{"compound": "BeC2", "space_group": "P42/mnm", "method": "r²SCAN+rVV10", "remark": "without LO-TO splitting", "highest zone-center phonon frequency [cm⁻¹]": 1985}
{"compound": "BaY₂Se₃ (barium yttrium selenide)", "space_group": "P-3m1, #164", "method": "OFR2", "volume [Å³ per atom]": 26.3}
{"compound": "ordered In₀.₈Ga₀.₂P₀.₈Sb₀.₂", "space_group": "Imm2, #44", "method": "HSE06", "volume [Å³ per atom]": 26.2}
{"compound": "BaTaO₃ (barium tantalum oxide)", "space_group": "Pm-3m, #221", "system": "at the lattice parameters of BaScO₃", "method": "HSE03+SOC", "density of states within about 0.2 eV of the Fermi level [states/eV per atom]": 0.223}
{"compound": "Zn₂Ni₂PtCoTi₂", "space_group": "C222, #21", "method": "PBEsol", "density of states within about 0.4 eV of the Fermi level [states/eV per atom]": 0.497, "shear modulus (Hill average) [GPa]": 76.24, "Young's modulus (Hill average) [GPa]": 202.3, "highest zone-centre vibration of the computed cell [cm⁻¹]": 314.8, "energy of mixing from TiPtNiZn and TiCoNiZn in the I-4m2 structure [meV/atom]": 13.19, "Poisson's ratio (Hill average)": 0.327}
{"compound": "SnPb5O8", "space_group": "P-1", "method": "r2SCAN", "remark": "doubtful: it includes the strain energy of another functional's geometry", "formation energy [eV per atom]": -1.31}
{"compound": "TlLuSSe", "space_group": "P-6m2, #187", "method": "SevenNet-l3i5 (machine-learned potential)", "volume [Å³ per atom]": 27.0}
{"compound": "In₆GaN₂As₅", "space_group": "R3m, #160", "method": "PET-OMat-S (machine-learned potential)", "formation energy [eV per atom]": -0.02}
{"compound": "Mg2GaSi", "space_group": "Amm2", "method": "PBEsol", "remark": "without LO-TO splitting", "highest zone-center phonon frequency [cm⁻¹]": 338}
{"compound": "NaSc₂BiO₆ (sodium scandium bismuth oxide)", "space_group": "R3, #146", "method": "HSE06", "formation energy [eV per atom]": -2.37}
{"compound": "SrPdAg intermetallic", "space_group": "P-6m2, #187", "method": "PET-OMat-S (machine-learned potential)", "formation energy [eV per atom]": -0.41}
{"compound": "Ni₈Sn intermetallic", "space_group": "I4/mmm, #139", "system": "-3% (001) biaxial strain", "method": "r2SCAN", "net magnetic moment [μB per atom]": 0.43}